DFT results

the gas-phase dissociation CoCp(C2Me2)⁺ → Co(C2Me2) + Cp⁺ (C2Me2: 2-butyne) was studied in ωB97M-V//ωB97X-D3(BJ) (remark: not checked against measurements; a ground state's spin is unsure), where its dissociation energy at 0 K equals 5.94 eV. Pd(i) in Zr (P63/mmc) was studied in optB86b-vdW on r2SCAN geometries (remark: not checked against measurements), where its solution energy (against bulk Pd) equals 0.85 eV.